dimerized Si(100)-(2×1) with one terminal Si-H bond per dimer atom, etch step (*Si)2(*SiH)CH + H(g) → (*Si)2CH2 + *SiH• (H• breaking the C-Si dimer bond, from the C side; C in place of the reacting Si atom), 1.18 nm² cell; r2SCAN+rVV10; ZPE correction to the reaction energy (separated reactants → product) 0.25 eV